First-principles data

1. CaNiGe2 (space group Immm): DFT (r2SCAN) absorptive part of the interband relative permittivity at 3 eV 13, absorptive part of the interband relative permittivity at 5 eV 8.4
2. tetragonal Nb1 Ru2 Zn1 (space group P4/mmm, no. 123): DFT (r2SCAN) absorptive part of the interband relative permittivity at 0.5 eV 45, absorptive part of the interband relative permittivity at 0.75 eV 19, absorptive part of the interband relative permittivity at 1 eV 13, absorptive part of the interband relative permittivity at 1.25 eV 20, absorptive part of the interband relative permittivity at 1.5 eV 23, absorptive part of the interband relative permittivity at 2 eV 27
3. orthorhombic Ga9 Rh2 Sr3 (space group Immm, no. 71): DFT (r2SCAN) absorptive part of the interband relative permittivity at 3 eV 12, absorptive part of the interband relative permittivity at 5 eV 7.1
4. orthorhombic N1 S2 Sc4 (space group Cmmm, no. 65): DFT (r2SCAN) absorptive part of the interband relative permittivity at 3 eV 6.6, absorptive part of the interband relative permittivity at 5 eV 5.0
5. monoclinic Ca1 Ga11 Pd1 (space group C2/m, no. 12): DFT (r2SCAN) absorptive part of the interband relative permittivity at 0.5 eV 153, absorptive part of the interband relative permittivity at 0.75 eV 112, absorptive part of the interband relative permittivity at 1 eV 88, absorptive part of the interband relative permittivity at 1.25 eV 71, absorptive part of the interband relative permittivity at 1.5 eV 52, absorptive part of the interband relative permittivity at 2 eV 32
6. ScHf4N4 (space group I4/m): DFT (r2SCAN) absorptive part of the interband relative permittivity at 3 eV 6.6, absorptive part of the interband relative permittivity at 5 eV 4.2
7. cubic As1 Bi3 Ga4 (space group P-43m, no. 215): r²SCAN+rVV10 absorptive part of the interband relative permittivity at 0.5 eV 6.0, absorptive part of the interband relative permittivity at 0.75 eV 7.4, absorptive part of the interband relative permittivity at 1 eV 17, absorptive part of the interband relative permittivity at 1.25 eV 21, absorptive part of the interband relative permittivity at 1.5 eV 16, absorptive part of the interband relative permittivity at 2 eV 12
8. hexagonal Ca1 La1 Ni4 Si2 (space group P-6m2, no. 187): DFT (r2SCAN) absorptive part of the interband relative permittivity at 0.5 eV 34, absorptive part of the interband relative permittivity at 0.75 eV 32, absorptive part of the interband relative permittivity at 1 eV 19, absorptive part of the interband relative permittivity at 1.25 eV 17, absorptive part of the interband relative permittivity at 1.5 eV 14, absorptive part of the interband relative permittivity at 2 eV 11
9. Sr2Ag6Zn3 (space group R-3c): DFT (r2SCAN) absorptive part of the interband relative permittivity at 3 eV 4.0, absorptive part of the interband relative permittivity at 5 eV 3.9
10. Sc5IrPt4 (space group P4/mmm): DFT (r2SCAN) absorptive part of the interband relative permittivity at 3 eV 3.6, absorptive part of the interband relative permittivity at 5 eV 20
11. orthorhombic Ca1 Pt2 Zn5 (space group Immm, no. 71): DFT (r2SCAN) absorptive part of the interband relative permittivity at 3 eV 6.8, absorptive part of the interband relative permittivity at 5 eV 4.9
12. tetragonal Au1 In2 La1 Pt1 (space group P4/nmm, no. 129): DFT (r2SCAN) absorptive part of the interband relative permittivity at 0.5 eV 75, absorptive part of the interband relative permittivity at 0.75 eV 45, absorptive part of the interband relative permittivity at 1 eV 36, absorptive part of the interband relative permittivity at 1.25 eV 25, absorptive part of the interband relative permittivity at 1.5 eV 17, absorptive part of the interband relative permittivity at 2 eV 14